Computed values

* Au3MgMnSn (space group R3m, rhombohedral): SevenNet-0 (machine-learned potential) (remark: not the ground state; doubtful: the cell and its end members may not have kept one structure) formation energy referenced to the F-43m phases of MgMn4Sn and MgAu4Sn -59.03 meV atom⁻¹